Compound  Space group  Theory  Result
tetragonal V2MnFe  P4/mmm, #123  r2SCAN  magnetic moment at the V site -1.86 Bohr magnetons; magnetic moment at the Mn site 2.96 Bohr magnetons; magnetic moment at the Fe site 2.63 Bohr magnetons
Pu2OSeBr2  Pmc21  r2SCAN+rVV10  magnetic moment 1.7 Bohr magnetons per atom
La4AgN2  Cmcm  r2SCAN  μ_0M 0.062 T; spin polarization P at the Fermi energy 22 %
tetragonal La8Sb5Te  I-4, #82  r2SCAN+rVV10  Bader partial charge averaged over La sites 1.29 e; Bader partial charge averaged over Sb sites -1.77 e; Bader partial charge averaged over Te sites -1.50 e
rhombohedral Ag6PdBr12  R-3, #148  r2SCAN+rVV10  calculated energy band gap 0.0 eV
orthorhombic RbCdCrF6  Imma, #74  HSE06  size of the largest magnetic moment inside any chromium atomic sphere 2.41 Bohr magnetons
tetragonal ScNbZn6  P4/mmm, #123  r2SCAN  B_0 106 GPa
orthorhombic BaLaAgTeSe2  Cmcm, #63  r2SCAN+rVV10  m_h* along a 0.29 m_e; m_h* along c 1.1 m_e; hole effective mass along the b axis 2.7 m_e